| Formula | System | Functional | Remark | Result |
|---|---|---|---|---|
| adsorbate-free TiN(100) paired with non-crystalline SiO<sub>2</sub> bearing 4.1 OH per square nanometre | initial uptake of bis(cyclopentadienyl)ruthenium after the inhibitor butylphosphonic acid (100 Pa; a full layer wherever it stays), precursor pressure at the surface 10 Pa | transition-state theory on rev-vdW-DF2//r2SCAN+rVV10 (no better than guessing on published processes) | this method missed its lab check on sticking probabilities; first steps on ideal surfaces, not a film's selectivity; one patch of a glass that a learned potential made; the slab has a lower form; this approach missed its lab check on selectivity; uptake on TiN(100) may be too low | log10 of the uptake rate on TiN(100) over that on SiO2 (150 °C) -79.2; log10 of the uptake rate on TiN(100) over that on SiO2 (250 °C) -63.9; log10 of the uptake rate on TiN(100) over that on SiO2 (350 °C) -53.4 |
| gas-phase reaction Al(N(CH3)2)2(iPr-amd) → AlH(N(CH3)2)(iPr-amd) + CH3NCH2 | iPr-amd: N,N'-diisopropylacetamidinate | PBE0-D3(BJ) | not checked against measurements | reaction enthalpy at 298 K 175.1 kJ/mol; reaction entropy at 298 K and 1 bar 177 J/(mol K) |
| bare Mo(110) | reaction MoO2Cl2 → MoO2Cl2* (between the inhibitors) at a full inhibitor layer of pivalic acid (bound by tBuCOOH → C5H9O* + O* + ½ H2; 2.6 per nm²), 1.54 nm² cell, gas at 10 Pa | transition-state theory on r2SCAN+rVV10 | not checked against measurements; from a constrained structure, not a true saddle; the inhibitors move aside, over an unknown barrier; the top may be a constrained point on the way into the layer; with estimated vibrations | log10 of the net rate per site in s⁻¹, ignoring competing reactions (250 °C) -0.2; log10 of the net rate per site in s⁻¹, ignoring competing reactions (400 °C) -0.2; log10 of the net rate per site in s⁻¹, ignoring competing reactions (550 °C) -0.2 |
| adsorbate-free TiN(100) paired with non-crystalline Al<sub>2</sub>O<sub>3</sub> bearing 7.2 OH per square nanometre | initial uptake of bis(tert-butylimido)bis(dimethylamido)molybdenum after the inhibitor butanal (100 Pa; a full layer wherever it stays), precursor pressure at the surface 10 Pa | transition-state theory on optB88-vdW//r2SCAN+rVV10 (no better than guessing on published processes) | r2SCAN+rVV10 missed its lab check on sticking probabilities; first steps on ideal surfaces, not a film's selectivity; one patch of a glass that a learned potential made; the slab has a lower form; this approach missed its lab check on selectivity; uptake on Al2O3 is rough; uptake on TiN(100) is rough | log10 of the uptake rate on TiN(100) over that on Al2O3 (150 °C) -54.9; log10 of the uptake rate on TiN(100) over that on Al2O3 (250 °C) -46.5; log10 of the uptake rate on TiN(100) over that on Al2O3 (350 °C) -40.7 |